First-principles data

Rb₂PdAuF₆ (#225) | SevenNet-l3i5 (machine-learned potential) | atomic volume: 17.5 A^3/atom
Rb2InSbTe4 (P2/m) | PBEsol | bulk modulus B: 29 GPa